Computed values

cubic Ba8Pb2Sn3Sb3O24 in Pm-3m, No. 221 by r2SCAN meta-GGA (remark: the magnetic order is undecided) -> net magnetization 0.0 μB per atom
hexagonal Sc2Hf3Si3C in P63/mcm, No. 193, (10-10)-oriented surface by r2SCAN meta-GGA -> electron work function 4.5 eV
trigonal PbHgSe2 in P3m1, No. 156, wavelength: 980, thickness: 1000, diameter: 20, bias: 1, gap: HSE06, bands: hse06 by HSE06, with r2SCAN's spin-orbit correction -> calculated bandgap of the photodiode absorber 0.88 eV
hexagonal Nb2AsSe in P-6m2, No. 187, spin-orbit: if heavy by phonons alone in r2SCAN, at 300 K -> phonon contribution to the electrical resistivity at room temperature at the r2SCAN level, with any spin-orbit coupling (SOC) correction included 18.08 μΩ·cm, electron MFP at room temperature (r²SCAN, incl. SOC correction if any) 7.2 nm